formula & symmetry & case & theory & remark & result \\
\hline
a-In–Ga–Zn–O with cation ratio In:Ga:Zn = 1:1:2 & - & O atom (bonded to 2 In and 2 Zn; 3.82 Å from the defect) at interstitial H (charge +1; as a hydroxyl; nearest metals Zn at 2.5 Å, Zn at 2.6 Å, Zn at 2.6 Å, Zn at 2.9 Å and Zn at 3.0 Å) & LAK on r2SCAN geometries & such values missed their lab check; a learned potential made the glass; includes a lasting rearrangement of the glass & nuclear quadrupole coupling constant C_Q of ¹⁷O 1.62 MHz \\
detachment of the CH$_{2}$CH$_{2}$CHCHCH$_{2}$CHCHCH ring from Rh(cyclo[CH$_{2}$CH$_{2}$CHCHCH$_{2}$CHCHCH])* on Rh(111), with both the ring and Rh remaining adsorbed & - & - & harmonic transition-state theory on RPBE//rev-vdW-DF2 & a much lower path may exist; DFT didn't follow the whole path & log10 k$_{f}$(200 °C) in s⁻¹ -7.3; log10 k$_{f}$(300 °C) in s⁻¹ -4.0; log10 k$_{f}$(400 °C) in s⁻¹ -1.6; log10 k$_{b}$ (s⁻¹ per site, unit coverages) at 300 °C 5.1 \\
low-density a-InGaZnO$_{4}$ (ρ = 4.75 g/cm³) & - & O atom (neighbours Zn at 2.00 Å (which has 4 O), In at 2.03 Å (6 O), In at 2.09 Å (5 O); 3.78 Å from the defect) at an O vacancy (charge 0; the missing O was bonded to 3 In; nearest metals In at 1.9 Å, In at 2.1 Å, In at 2.4 Å, Ga at 3.3 Å and Ga at 3.6 Å) & r2SCAN with half a core hole & such values missed their lab check; a learned potential made the glass & E$_{onset}$(with defect) − E$_{onset}$(without defect) for the same atom's O K-edge absorption -0.47 eV; E$_{centroid}$(with defect) − E$_{centroid}$(without defect) for the same atom's O K-edge absorption 0.46 eV \\
an antiparallel bilayer of SnS2 in AbC AcB stacking & - & at +4% biaxial strain, sites lettered from the bottom, anions in capitals & r2SCAN+rVV10 & not checked against measurements & VBM relative to the vacuum level above (at 0.43 of the way from Γ to K) -7.071 eV; VBM weight on layer 1 from the bottom 50 %; VBM weight on layer 2 from the bottom 50 %; CB edge position (M point) vs. top vacuum level -5.440 eV; CBM weight on layer 1 from the bottom 35 %; CBM weight on layer 2 from the bottom 65 % \\
the aqueous cleavage of the Si-O bond of Si(C2H5)(OH)2-OSiH3 (a cluster model of a low-k film or a silane's monolayer) by water & - & 3 further explicit waters, in pure water, associative path & ωB97M-V/SMD//B3LYP-D4 & this method missed its lab check & electronic energy of the pre-reaction complex with respect to the separated reactants -39.9 kJ mol⁻¹; ΔE$_{el}$(separated reactants → TS1, Si–O formation + 2 H transfers) 45.9 kJ mol⁻¹; ΔE$_{el}$(separated reactants → intermediate adduct) 41.9 kJ mol⁻¹; ΔE(TS2, Si–O cleavage + H transfer) vs. separated reactants 49.4 kJ mol⁻¹; product complex (PC) electronic energy relative to infinitely separated reactants -24.8 kJ mol⁻¹ \\
[Cu(H$_{2}$O)$_{4}$]⁺(aq) + Br⁻(aq) ⇌ [CuBr(H$_{2}$O)$_{3}$](aq) + H$_{2}$O & - & - & PBE0-D3(BJ)/SMD//B3LYP-D4 with 12 explicit outer waters & the same calculation in ωB97M-V/SMD missed its lab check; the method's mean absolute error on like measurements is 2.2 log units & lg K for complex formation at 25 °C 5.0 \\
adatom of Mo on free-standing monolayer MoS2 (2H) under 2% biaxial compression & - & - & r2SCAN+rVV10 & the same atoms are lower as another defect; such values missed their lab check & charge-state transition level (0/+) referenced to the VBM 1.10 eV; donor ionization energy (0/+) 0.93 eV; vacuum-referenced (+1/0) charge transition level -5.00 eV; acceptor ionization energy (-/0) 1.98 eV; charge-state transition level (-/0) under the CBM 0.04 eV; vacuum-referenced (0/-1) charge transition level -4.12 eV \\
SiMe3Cl adsorbed on Ge(100)-(2×1), with one OH and one H on each dimer, and every OH on the same side of the row & - & adsorbed as the whole molecule, 0.78 per square nanometre & r2SCAN+rVV10 & at best metastable, as a reacted form is lower in r2SCAN+rVV10 & d$_{min}$(H···Cl) for O-H···Cl hydrogen bonds donated by the surface 2.27 Å; largest change in Si-Cl bond length on adsorption 0.034 Å \\
reaction Ir(C2H4)2(Cp)* + H* → Ir(C2H4)2* + CpH* on Ir(211) & - & - & rev-vdW-DF2 & this method puts whole depositions too far uphill & reaction energy at infinite separation of the adsorbed species -1.76 eV \\
gas-phase dissociative electron attachment e⁻ + GeHMeCl → GeMeCl⁻ + H & - & - & B2GP-PLYP-D3(BJ)//ωB97X-D3(BJ) & not checked against measurements & thermochemical onset at 0 K 0.81 eV \\
amorphous Si$_{2}$N$_{2}$O surface model with NH$_{2}$, OH and NH groups at respective areal densities of 1.7, 3.4 and 3.4 nm⁻² & - & reaction O-H* + RuO4 → O-RuO3(OH)*, 1.18 nm² surface unit cell & r2SCAN+rVV10 & one patch of a glass that a learned potential made; the slab has a lower form & d$_{TS}$(H–O) of the bond formed in the reaction 1.13 Å; d$_{TS}$(Ru–O) of the bond formed in the reaction 2.25 Å; d$_{TS}$(O–H) of the bond cleaved in the reaction 1.30 Å; lower bound on the saddle-point imaginary frequency 978 cm⁻¹; ΔE$_{ZPE}$ of the transition state with respect to the isolated reactants -0.09 eV \\
surface decomposition of SiH$_{2}$N(CH$_{3}$)$_{2}$* to SiHN(CH$_{3}$)$_{2}$* + H* on the Si termination of TaSi$_{2}$(10-12) & - & - & rev-vdW-DF2 & not checked against measurements & reaction energy at infinite separation of the adsorbed species -0.06 eV \\
amorphous In-Ga-Zn oxide (In:Ga:Zn = 4:2:3) & - & O atom (neighbours Ga at 1.88 Å (which has 4 O), In at 2.19 Å (5 O), In at 2.33 Å (6 O), In at 2.41 Å (6 O); 2.99 Å from the defect) at an O vacancy (charge +1; the missing O was bonded to 1 In and 2 Ga; nearest metals Ga at 1.8 Å, In at 1.9 Å, Ga at 2.9 Å, In at 3.0 Å and Zn at 3.3 Å) & LAK on r2SCAN geometries & a learned potential made the glass; this form is never the stable one in HSE06 & l = 0 component of the spin population in the atom's PAW augmentation sphere 0.004 electrons; spin-up minus spin-down p occupancy of the atom's PAW sphere 0.060 electrons \\
antipolar orthorhombic Hf$_{0.5}$Zr$_{0.5}$O$_{2}$ (Pbca) with 12.5 cat.% La, 6.25 cat.% Si and charge-compensating oxygen vacancies (3.12% of O sites) & - & fully relaxed, single Hf$_{13}$Zr$_{13}$La$_{4}$Si$_{2}$O$_{62}$ SQS & PBEsol & not checked against measurements & energy relative to the polar orthorhombic Pca2_1 phase -0.2 meV per formula unit \\
Cu single atom on free-standing 1L 1H-MoS$_{2}$ with an opposite-face S divacancy at minimum separation, at 6% biaxial tensile strain & - & - & rev-vdW-DF2 on r2SCAN+rVV10 geometries & not checked against measurements; leaving the opening costs more & penetration barrier through the sheet from the landing site 0.23 eV \\
HNMe2 adsorbed on bare α-quartz SiO2(0001), closed by siloxane bridges & - & adsorbed as the whole molecule, 0.70 per square nanometre & r2SCAN+rVV10 & - & slab deformation energy 0.00 eV; E$_{def}$(adsorbate) 0.00 eV; adsorbate-slab interaction energy, excluding deformation energies -0.31 eV; ΔE$_{c}$,nl on adsorption (nonlocal dispersion term) -0.19 eV \\
molybdenum & Im-3m, no. 229 & unsupported (110) film with a thickness of 1.12 nm, made, 5 ML thick & PBEsol on rescaled r2SCAN geometries & - & density of states at the Fermi level 0.733 states/(eV atom) \\
amorphous In-Ga-Zn oxide (In:Ga:Zn = 2:2:1) & - & O atom (of a hydroxyl; neighbours Zn at 2.05 Å (which has 4 O), In at 2.21 Å (5 O), Zn at 2.21 Å (5 O); H at 0.986 Å; 0.99 Å from the defect) at interstitial H (charge -1; as a hydroxyl; nearest metals Zn at 2.5 Å, In at 2.7 Å, In at 2.8 Å, Ga at 2.9 Å and Zn at 2.9 Å) & r²SCAN & such values missed their lab check; a learned potential made the glass; it may ionize in a larger cell; metals trap two of the electrons, and in HSE06 such forms are almost never as stable as charge +1; includes a lasting rearrangement of the glass & nuclear quadrupole coupling constant C_Q of ¹⁷O -5.45 MHz; electric-field-gradient (EFG) asymmetry η 0.70 \\
bare Ru(0001) & - & reaction Ru(cymene)(chd) → C16H21Ru* + H* (by C-H scission; Ru(cymene)(chd) = (1,3-cyclohexadiene)(p-cymene)ruthenium) at a full inhibitor layer of aniline (bound by aniline → C6H6N* + ½ H2; 1.9 per nm²), 1.57 nm² cell, gas at 10 Pa & transition-state theory on r2SCAN+rVV10 & not checked against measurements; assumes that the H is carried off; with estimated vibrations & base-10 logarithm of the per-site net rate in s⁻¹ at 150 °C, assuming no competing reactions 2.8; base-10 logarithm of the per-site net rate in s⁻¹ at 250 °C, assuming no competing reactions 1.7; base-10 logarithm of the per-site net rate in s⁻¹ at 350 °C, assuming no competing reactions 1.0 \\
Ruddlesden-Popper Sr2ZrO4 & - & (001) film at +2% biaxial strain, space group P42/ncm, the ideal Ruddlesden-Popper cell's axes a ≤ b, single domain at 0 K and fixed strain & PBEsol & not checked against measurements & mean static relative permittivity 26.4; through-thickness static relative permittivity 14.1; ε$_{s}$ along a 32.6; ε$_{b}$(0) 32.6; c-axis static dielectric constant 14.1 \\
cyclo[C(CH$_{2}$CH$_{3}$)(SiCl)CHCHCHCH]* → EtCp* + SiCl* on Ni/Si-terminated NiSi(111) & - & - & optB88-vdW//rev-vdW-DF2 & the same calculation in rev-vdW-DF2 missed its lab check; the surface itself rearranges & barrier height from the adsorbed reactant to the transition state 0.65 eV \\
NH* → H* + N* on Al-terminated θ-CuAl$_{2}$(001) & - & - & rev-vdW-DF2 & this method missed its lab check & barrier height from the adsorbed reactant to the transition state 1.78 eV \\
adsorbate-free Co (0001) facet & - & surface Co atom (bonded to 9 Co, and to C of the adsorbate; 0.1 Å above the adsorbate-free surface's top heavy atom; one of 2 alike) beside intact adsorbed aniline, 1.19 nm⁻² coverage & r2SCAN ΔSCF on r2SCAN+rVV10 geometries & its lab check passed, but had no case like this; about the mean of a spin-split line & Co 2p3/2 binding energy shift relative to the substrate peak -0.07 eV; initial-state contribution to the Co 2p3/2 core-level shift relative to the substrate peak -0.10 eV; final-state relaxation term in BE(Co 2p3/2) − BE(substrate Co 2p3/2) 0.03 eV \\
gas-phase reaction Hf(SiH3)(NMe2)3 → Hf(SiH3)(NMe2)2 + NMe2 & - & - & PBE0-D3(BJ) & not checked against measurements & BDE at 298 K 404.6 kJ mol⁻¹; ΔS$_{rxn}$ at 298 K and 1 bar 214 J/(mol K) \\
SiCl$_{4}$* → SiCl$_{3}$* + Cl* on N-precovered, Si-terminated tetragonal MoSi$_{2}$(112) (7.3 N/nm²) & - & 1.24 nm² surface supercell & harmonic transition-state theory on rev-vdW-DF2 & this method missed its lab check on clean surfaces' barriers; the surface itself rearranges; the layer has a lower arrangement that the search missed; may include a further rebuilding of the surface & log10 k$_{f}$(200 °C) in s⁻¹ 4.7; log10 k$_{f}$(300 °C) in s⁻¹ 6.0; log10 k$_{f}$(400 °C) in s⁻¹ 6.9 \\
gas-phase reaction SbMe2(iBu) → SbMe2 + iBu & - & - & CCSD(T)//PBE0-D3(BJ) & - & BDE at 298 K 242.5 kJ mol⁻¹ \\
cubic calcium fluoride & - & interstitial phosphorus (P$_{i}$) diffusion, path: the lowest for long-range travel within one plane, charge -1 & r²SCAN & a rival form or path lies close; it may have changed its form; not checked against measurements & diffusion barrier at -1.5% volume change under isotropic (hydrostatic) strain 0.183 eV; migration energy at -2% biaxial strain in the (001) plane for the most favorable orientation 0.145 eV; migration energy at +2% biaxial strain in the (001) plane for the most favorable orientation 0.087 eV; migration energy at +1% strain under uniaxial stress along [110], most favorable orientation 0.114 eV \\
amorphous Al2O3 with 7.2 OH per nm² & - & reaction SiMe3Cl → SiMe3* + Cl* (SiMe3Cl = chlorotrimethylsilane), 1.11 nm² cell, gas at 10 Pa & transition-state theory on r2SCAN+rVV10 & this method missed its lab check on sticking probabilities; one patch of a glass that a learned potential made; the slab has a lower form; with estimated vibrations & log10 of the attempt frequency for reaction from the adsorbed state in s⁻¹ at 250 °C 10.9; log10 of the surface reaction rate constant relative to the adsorbed state, k in s⁻¹, T = 250 °C 0.3 \\
SiCl on Co/Si-terminated CoSi(100) with 16.2 preadsorbed Si atoms per nm² & - & 1.17 nm² surface supercell & optB88-vdW//rev-vdW-DF2 & the same calculation in rev-vdW-DF2 missed its lab check on clean surfaces; the surface itself rearranges; the layer rearranges into a lower form than its reference; an adsorbed state may be short-lived; the layer is metastable & energy of formation from SiH$_{4}$(g), HCl(g) and H$_{2}$(g) -1.95 eV; change in adsorbate binding energy from the clean surface (positive = weakened, negative = strengthened) -0.55 eV \\
dissociative electron attachment to gas-phase IrH(PF$_{3}$)$_{4}$ yielding Ir(PF$_{3}$)$_{4}$⁻ + H & - & - & B2GP-PLYP-D3(BJ)//ωB97X-D3(BJ) & not checked against measurements & thermochemical onset at 0 K -0.57 eV \\
pristine (100) surface of TiN & - & tricarbonyl(cycloheptatriene)molybdenum adsorbed, 1.16 nm² surface unit cell & transition-state theory on rev-vdW-DF2//r2SCAN+rVV10 & not checked against measurements; the adsorbed molecule has a nearly broken bond & Arrhenius activation energy of molecular desorption at 250 °C 1.82 eV; log10 of the molecular desorption rate constant in s⁻¹ at 150 °C -2.3; log10 of the molecular desorption rate constant in s⁻¹ at 250 °C 1.9; log10 of the molecular desorption rate constant in s⁻¹ at 350 °C 4.7; log10 of the molecular desorption rate constant in s⁻¹ at 450 °C 6.7 \\
gas-phase reaction Hdmap → CH3N(CH3)CH2CHCH2 + H2O & - & Hdmap: 1-dimethylamino-2-propanol & ωB97M(2)//PBE0-D3(BJ) & not checked against measurements & enthalpy of reaction at 298 K 68.2 kJ mol⁻¹ \\